Compound  Symmetry  Theory  Result
BaMg2Bi2  I4/mmm  r²SCAN+rVV10  m_h (∥ ab) 1.8 m_e; hole eff. mass (c direction) 0.11 m_e
CsK2Bi2Br9  P321, #150  r²SCAN+rVV10  electron band mass 0.44 m_e
IrSCl  P3m1, #156  HSE  calculated direct gap E_g^dir 2.87 eV; calculated SOC-corrected band gap 2.20 eV; calculated lowest direct energy gap with spin–orbit effects 2.34 eV
SrAlGeH  P3m1, #156  r²SCAN  electric field gradient V_zz at H 0.46 ×10²¹ V/m²; EFG asymmetry (H) 0.00; H NQCC (absolute value) 0.032 MHz; highest nuclear quadrupole resonance frequency of hydrogen 0.024 MHz
BaScO3  Pm-3m, #221  r²SCAN  absorptive part of the interband relative permittivity at 3 eV 0.04; absorptive part of the interband relative permittivity at 5 eV 0.01
Rh4Pt5Zn  P4/mmm, #123  r²SCAN  shear elastic modulus 100 GPa; Young modulus 265 GPa; Poisson ratio 0.32; crystal density 16.7 g/cc; bulk modulus B 249 GPa; universal elastic anisotropy index 0.24
Pd2GeO6  Pnnm, #58  r²SCAN  2p orbital population per O atom (occupied states) 4.8; occupied O 2p band center relative to the valence band maximum -3.57 eV
GdCu3(OH)6Cl3  P-3m1, #164  HSE  calculated bandgap energy 3.97 eV